{"compound": "orthorhombic antiperovskite Ca3SiO", "space_group": "Pnma, orthorhombic", "system": "(001) facet", "method": "DFT (r2SCAN)", "surface energy σ [J m⁻²]": 0.84}
{"compound": "In2Zr5B8", "space_group": "P-6m2, hexagonal", "method": "DFT-PBEsol", "mean atomic volume [Å³/atom]": 12.6}
{"compound": "Ga2NiCo", "space_group": "Fm-3m, cubic", "system": "ISPIN = 1", "method": "DFT (r2SCAN)", "formation energy per atom [eV per atom]": -0.22}
{"compound": "GaCu3P2", "space_group": "I-42d, tetragonal", "method": "HSEsol", "net magnetic moment μ [μB per atom]": 0.00}